First-principles data

r2SCAN+rVV10 run on monoclinic B3O4Cl in P2_1, without spin polarization finished: enthalpy of formation = -2.30 eV/atom
r2SCAN+U run on Cr2VF6 in P21/c finished: D_calc = 3.91 g/cm3, E_compound − E_competing phases = 31 meV atom⁻¹
r2SCAN+rVV10 run on triclinic BiAlBr6 in P-1 finished: D_calc = 4.57 g/cm3, E_compound − E_competing phases = 1 meV atom⁻¹, cohesive energy = 2.93 eV/atom
HSE06 hybrid DFT run on monoclinic LiGaSi2N4 in P2_1 finished: net magnetic moment μ = 0.00 μB per atom
r2SCAN+rVV10 run on tetragonal MnBe12 in I4/mmm finished: D_calc = 2.54 g/cm3, E_compound − E_competing phases = 9 meV atom⁻¹, cohesive energy = 3.91 eV/atom, total DOS at the Fermi energy = 0.18 per eV per atom [measured: density = 2.4 g/cm³ (298 K)]
r2SCAN+U run on RbFe2Cl6 in P3m1 finished: enthalpy of formation = -1.37 eV/atom
r2SCAN+rVV10 run on Cu2IO6 in C2 finished: calculated bandgap = 0.46 eV
r2SCAN meta-GGA run on monoclinic NaPr2OsO6 in P2_1/c finished: D_calc = 7.42 g/cm3, E_compound − E_competing phases = -38 meV atom⁻¹
r2SCAN meta-GGA run on tetragonal Mn2Rh4PbGe in P4/nmm finished: largest local moment = 4.05 Bohr magnetons, μ_0M_s = 0.88 T, magnitude of the spin polarisation P at the Fermi energy = 8 %, FM stabilisation energy against the most favourable competing order = 5 meV per magnetic atom
r2SCAN meta-GGA run on LiAgF4 in C2/m finished: D_calc = 4.32 g/cm3, cohesive energy = 3.21 eV/atom
GGA-PBE run on hexagonal NdAuSb in P6_3/mmc finished: enthalpy of formation = -0.92 eV/atom
r2SCAN+U run on monoclinic CrVF4 in P2_1/c finished: largest local moment = 3.12 Bohr magnetons, μ_0M_s = 1.16 T, FM stabilisation energy against the most favourable competing order = 2.2 meV per magnetic atom